Computed values

r²SCAN run on MgIrAs (space group P-62m) finished: nearest neighbours (Ir–As) = 2.52 Å, nearest neighbours (Mg–As) = 2.75 Å
r²SCAN run on Sc3Pd2Zn7 (space group R-3m) finished: nearest neighbours (Zn–Zn) = 2.54 Å, nearest neighbours (Pd–Zn) = 2.59 Å, nearest neighbours (Sc–Pd) = 2.98 Å, nearest neighbours (Sc–Zn) = 3.01 Å
r²SCAN run on Sr2Pt3Zn4 (space group Cmce) finished: nearest neighbours (Pt–Zn) = 2.58 Å, nearest neighbours (Sr–Pt) = 3.08 Å
r²SCAN run on ScZr12Zn3 (space group P4/mmm) finished: nearest neighbours (Zr–Zr) = 3.05 Å, nearest neighbours (Zr–Zn) = 3.06 Å, nearest neighbours (Sc–Zr) = 3.11 Å
r²SCAN run on Ta3GaC (space group Cmcm) finished: nearest neighbours (Ta–C) = 2.16 Å, nearest neighbours (Ta–Ga) = 2.64 Å
r²SCAN run on La2YCo2 (space group C2/c) finished: nearest neighbours (Co–Co) = 2.30 Å, nearest neighbours (La–Co) = 2.42 Å, nearest neighbours (Y–Co) = 2.75 Å
r²SCAN run on RbKNbF6 (space group P-31c) finished: nearest neighbours (Nb–F) = 1.99 Å, nearest neighbours (K–F) = 2.66 Å, nearest neighbours (Rb–F) = 2.81 Å
r²SCAN run on Y4CAsS2 (space group I4/mmm) finished: nearest neighbours (Y–C) = 2.44 Å, nearest neighbours (Y–S) = 2.73 Å, nearest neighbours (Y–As) = 2.77 Å